First-principles data

The H interstitial next to the F interstitial (Hᵢ–Fᵢ) in quartz (silica) in P3₂21 (charge -1, spin 1/2, about C1 symmetry, nucleus: O with 2 Si at 1.60 to 1.70 Å, 2.29 Å from the atom with the most spin) was studied in PBEsol on HSE06 geometries (remark: this charge is never the stable one), where its isotropic ¹⁷O hyperfine coupling a equals -29.2 MHz, its axial ¹⁷O hyperfine coupling b (A∥ = a + 2b) equals -9.25 MHz, its quadrupole coupling eQVzz/h of ¹⁷O equals -4.63 MHz and its net spin on the atom (in its Voronoi cell) equals 0.054 electrons.